Calculated properties

## freestanding (001)-oriented antipolar Pbca HfO2 thin film with a thickness of 6 cation layers, indexed to 10.0 Å × 5.2 Å × 5.0 Å, uncovered surfaces, 1 Si for Hf per 52 Å² of cell area, dopants in the subsurface cation layer
PBEsol on r²SCAN+rVV10 geometries results
remark: not checked against measurements; includes a lasting rearrangement of the host
solution energy (taking up α-cristobalite and giving off monoclinic HfO2): 0.463 eV per Si
change on doping in the vacuum-level step (face near the dopants minus far face): -0.30 eV